First-principles data

- amorphous Mo2C with one Mo atom replaced by Sb, arithmetic mean over sites: RPBE on r²SCAN geometries (remark: not checked against measurements; a learned potential made the glass; some hops differ from the host atom's; only 2 sites gave a value; sites were chosen for an easy hop of the host's atom) relative activation energy for vacancy hopping vs Mo (barrier difference less binding) -0.75 eV